At the RPBE//rev-vdW-DF2 level, additional Br adatom on Mo(110) already carrying 5.3 Br atoms/nm² (supercell area of 1.12 nm²) (remark: the same calculation in rev-vdW-DF2 missed its lab check on clean surfaces; the layer rearranges into a higher form than its reference, and a lower one may exist) shows a binding energy to the surface (negative if bound) of -2.69 eV and a coverage-induced change in adsorption energy from the clean surface (positive if weaker) of 0.76 eV.